DFT results

bare Si(001) slab with the (2×1) reconstruction, band of the umbrella of CH3 bonded to Ge (one mode per cell) at the reacting site after the step GeH3CH3(g) → GeH2CH3* + H* (at the two atoms of one dimer (bare Si and bare Si)), 2.4 nm² supercell / rev-vdW-DF2 (remark: the product may have lower forms) / harm. freq. 1216 cm^-1
the aqueous cleavage of the Ge-Ge bond of Ge(GeH3)(OH)2-GeH3 (a cluster model of germanium) by water, 4 further explicit waters, in pure water, associative path / ωB97M-V/C-PCM//B3LYP-D4 (remark: this method missed its lab check; in ωB97M-V/SMD it lies below a neighboring minimum, so is no barrier from that side) / ΔG$_{TS1}$ vs. isolated reactants (Ge–O bond making plus 2 H transfers, T = 25 °C) 95.1 kJ/mol / Gibbs free energy ΔG at 25 °C of the second transition state, in which the Ge–Ge bond breaks, referenced to infinitely separated reactants 130.3 kJ/mol / Gibbs free energy of TS3 (H transfer) relative to the separated reactants at 25 °C 135.3 kJ/mol
the reaction CH3* → CH2* + H* on Mo(321) precovered with 7.2 CH3 per nm², 1.11 nm² cell / optB88-vdW//rev-vdW-DF2 (remark: not checked against measurements; the search may have missed a lower arrangement of the layer) / ΔE of reaction with adsorbates at infinite separation -0.49 eV
clean GaN(10$\bar{1}$0), O atom (bonded to C; O-C 1.17 Å; one of 3 alike) of intact adsorbed W(CO)6, surface coverage 1.01 nm⁻² / PBEsol ΔSCF on r²SCAN+rVV10 geometries (remark: its lab check passed, but had no case like this; at best metastable, as a reacted form is lower) / O 1s binding energy (referenced to the vacuum level of the adsorbate-free surface, calibrated to one measured line) 538.48 eV
cubic diamond (C), Mg-vacancy complex, charge +1, spin 3/2, about C2h symmetry, nucleus: C with 3 C at 1.49 to 1.51 Å and 1 Mg at 2.10 Å, with the most spin, mean of 2 alike / HSE (remark: a state with opposed spins is lower; the ground state is unsure) / ¹³C hyperfine A-tensor eigenvalue closest to zero 25.6 MHz / principal ¹³C hyperfine coupling constant of intermediate magnitude 26.2 MHz / largest-magnitude principal value of the ¹³C hyperfine tensor 83.5 MHz / part of the ¹³C hyperfine constant a$_{iso}$ due to core-electron spin polarization -21.8 MHz
amorphous 1:1:2 indium-gallium-zinc oxide, O atom (bonded to 1 In and 1 Ga; to 2 In and 1 Ga without the defect; 1.67 Å from the defect) at interstitial H (charge -1; as a hydroxyl; nearest metals Ga at 2.3 Å, Zn at 2.4 Å, In at 3.0 Å, Ga at 3.1 Å and In at 3.1 Å) / LAK on r²SCAN geometries (remark: such values missed their lab check; a learned potential made the glass; it may ionize in a larger cell; metals trap two of the electrons, and in HSE06 such forms are almost never as stable as charge +1) / electric quadrupole coupling constant C_Q of the O-17 nucleus 4.16 MHz
[Ca(C$_3$H$_3$O$_4$)(H$_2$O)$_6$]⁺ dissolved in water, dodecahedral, singlet, ligand bound by 2 carboxyl O, protonated at carboxyl O; ligand, in any protonation state: malonate / B3LYP-D4/C-PCM with no outer waters / length of the shortest bond between Ca and a carboxyl O of the ligand 2.470 Å / longest Ca–O(carboxyl) bond length 2.546 Å / shortest Ca–OH2 bond length 2.414 Å / longest Ca–O(H2O) bond 2.492 Å
amorphous In-Ga-Zn oxide (In:Ga:Zn = 1:2:1), O atom (neighbours Ga at 1.85 Å (which has 4 O), Ga at 1.88 Å (4 O), Zn at 2.05 Å (5 O); 2.89 Å from the defect) at an O vacancy with one H 3.7 Å away (charge 0; as H on metal; the missing O was bonded to 1 In and 2 Ga; the metals nearest to the vacant site are In at 1.7 Å, Ga at 1.8 Å, In at 2.7 Å, Ga at 2.8 Å and Ga at 3.2 Å) / LAK on r²SCAN geometries (remark: not checked against measurements; a learned potential made the glass; it may ionize in a larger cell; this form is never the stable one in HSE06) / ¹⁷O isotropic hfcc -103 MHz / principal ¹⁷O hyperfine coupling constant of smallest magnitude -91.0 MHz / ¹⁷O hyperfine tensor eigenvalue of second-largest magnitude -92.0 MHz / ¹⁷O hyperfine principal value (largest in magnitude) -125 MHz
bare zinc-blende ZnS(110), etch step *ZnF + HF(g) → *ZnF-F + H (on 1 S) (HF splitting its H-F bond; once the site has reacted with 1 HF), surface unit cell of 1.22 nm² / r²SCAN+rVV10 / zero-point vibrational energy correction to the adsorption energy before reaction 0.05 eV / ZPVE correction to ΔE$_{rxn}$ (product relative to separated reactants) 0.01 eV
alpha-cristobalite SiO$_2$ (101) surface carrying 4.9 × 10¹⁴ single silanols/cm², band of the umbrella of CH3 bonded to Si (3 modes per cell) at the reacting site before the step O-SiMe3* + HfCl4 → O-HfCl3* + SiMe3Cl (earlier: SiMe3(NMe2) binds at O-H and loses NMe2 as HNMe2), 1.6 nm² supercell / r²SCAN+rVV10 (remark: such values missed their lab check in r2SCAN+rVV10) / harmonic frequency ω of the band's lowest-frequency mode 1268 cm^-1 / harmonic vibrational frequency of the band's highest mode 1279 cm^-1
an As vacancy near the interface of HfO2 on In-terminated InAs(001), 5.0 Å into the InAs from interface 1, the upper cation-terminated (001) face of InAs against HfO2, at a site bonded to 4 In / HSE (remark: one site in one model; one charge is only metastable; this method missed its lab check) / (+3/+2) charge transition level above the VBM of InAs 0.34 eV / distance below the InAs CBM of the Fermi level at which charge states +3 and +2 have equal formation energy -0.10 eV / defect level (+3/+2) above E$_V$ of a-HfO$_2$ 2.86 eV / E$_C$ − E$_t$ (+3/+2, a-HfO$_2$) 2.69 eV / (+2/+1) charge transition level above the VBM of InAs -0.28 eV / distance below the InAs CBM of the Fermi level at which charge states +2 and +1 have equal formation energy 0.52 eV
perovskite (CaTiO$_3$)_8 containing 2 Ca-site Nd and 2 Ti-site Al, 1 SQS cell, unstressed, sp. gr. Pm, a$_{pc}$ ≤ b$_{pc}$ ≤ c$_{pc}$ / r²SCAN+rVV10 (remark: this method missed its lab check; the perovskite cell's tilts and polarity may come from its cation order; the cell is polar, so this may be a frozen ferroelectric's response) / ω$_{soft}$ (E ∥ a) 62 cm^-1 / frequency of the soft mode polarized along b 140 cm^-1 / soft-mode wavenumber along c 114 cm^-1 / soft-mode fraction of the ionic dielectric constant along a 0.79 / soft-mode fraction of the ionic dielectric constant along b 0.15 / relative contribution of the soft mode to the lattice dielectric constant along c 0.39